Q: What does DFT-r2SCAN give for Sc7Ga(AsO4)8 in P-4m2?
A: The volume is 11 Å³/atom.

Task: estimate the DFT-r2SCAN result for cubic CGa₂NiW₃ in Fd3̄m, no. 227.
Answer: volume 13 Å³/atom

Task: estimate the DFT-r2SCAN result for monoclinic AcCa₂I₄P in P2₁/m, no. 11.
Answer: volume 40 Å³/atom

Task: estimate the DFT-r2SCAN result for tetragonal Au₃CaSi in P4/nmm, no. 129.
Answer: volume 20 Å³/atom

Task: estimate the DFT-r2SCAN result for hexagonal N₁₂NaNb₆S₆Ta₃Zr₆ in P6̄2m, no. 189.
Answer: volume 14 Å³/atom

Task: estimate the r²SCAN+rVV10 result for monoclinic Al₂AsInSe₄Zn in C2, no. 5.
Answer: volume 25 Å³/atom

Task: estimate the r²SCAN+rVV10 result for monoclinic Al₄Li₂MgTe₈ in C2, no. 5.
Answer: volume 31 Å³/atom

Q: What does DFT-r2SCAN give for monoclinic As₈Fe₃Mn in P2/m, no. 10?
A: The volume is 16 Å³/atom.

Q: What does DFT-PBEsol give for tetragonal MoNb₂O₃ in P4/mmm, no. 123?
A: The volume is 12 Å³/atom.

Task: estimate the DFT-r2SCAN result for monoclinic B₁₄₄BeO₂₃ in Cm, no. 8.
Answer: volume 7 Å³/atom

Q: What does DFT-HSE06 give for Cu2ThZrN2Se2 in Pmma?
A: The volume is 17 Å³/atom.

Q: What does DFT-r2SCAN give for Be4Al6O12S in I-43m?
A: The volume is 11 Å³/atom.

Q: What does r²SCAN+U give for Ce8Pt2ZrO20 in C2/m?
A: The volume is 13 Å³/atom.

Task: estimate the r²SCAN+D4 result for rhombohedral Br₁₂Mo₆S₁₄Ti in R3̄m, no. 166.
Answer: volume 26 Å³/atom

Q: What does r²SCAN+rVV10 give for triclinic Hg₁₀PbS₈TcTe₄ in P1, no. 1?
A: The volume is 28 Å³/atom.

Task: estimate the r²SCAN+rVV10 result for trigonal H₆Si₂C₂O₃ in P321, no. 150.
Answer: volume 13 Å³/atom

Task: estimate the vdW-DF3-opt2 result for monoclinic FGaH₂O₂ in C2, no. 5.
Answer: volume 8 Å³/atom

Q: What does DFT-r2SCAN give for orthorhombic B₄Bi₂KTa₁₁ in Pmmm, no. 47?
A: The volume is 17 Å³/atom.

Task: estimate the r²SCAN+rVV10 result for monoclinic In₄SSe₅ in C2/m, no. 12.
Answer: volume 25 Å³/atom

Task: estimate the DFT-r2SCAN result for hexagonal AlPtSc in P6̄2m, no. 189.
Answer: volume 18 Å³/atom

Task: estimate the DFT-r2SCAN result for cubic MoO₅Tl₄ in P2₁3, no. 198.
Answer: volume 25 Å³/atom

Q: What does DFT-r2SCAN give for rhombohedral BiO₆ScY₂ in R3̄, no. 148?
A: The volume is 14 Å³/atom.

Q: What does DFT-r2SCAN give for hexagonal B₂Ni₇Tb₃ in P6₃/mmc, no. 194?
A: The volume is 13 Å³/atom.

Q: What does DFT-r2SCAN give for YNiSn3 in I4/mmm?
A: The volume is 23 Å³/atom.